DFT results

| crystal | space group | functional | hyperbolic bandwidth [eV] | average interband contribution to Im(ε) in the 800–2500 nm range |
|---|---|---|---|---|
| Ca2La3Pt2 intermetallic | C2/m, No. 12 | DFT (r2SCAN) | 0.00 | 38 |
| Ga6Sn intermetallic | P4/nbm, No. 125 | DFT (r2SCAN) | 0.00 | 134 |
| Mg5Rh4Ga2 | P-1 | DFT (r2SCAN) | 0.00 | 24 |
| RuRhPd | P4/nmm | DFT (r2SCAN) | 0.00 | 107 |
| nickel palladium selenide Ni3Pd2Se8 | C2/m, No. 12 | DFT (r2SCAN) | 0.00 | 43 |
| Ni2ZnGa2 intermetallic | P4/mbm, No. 127 | DFT (r2SCAN) | 0.00 | 21 |
| Pd3Cu2Ga4 intermetallic | C2/m, No. 12 | DFT (r2SCAN) | 0.00 | 48 |
| Mg4Ag3Al intermetallic | P4/mmm, No. 123 | DFT (r2SCAN) | 0.00 | 37 |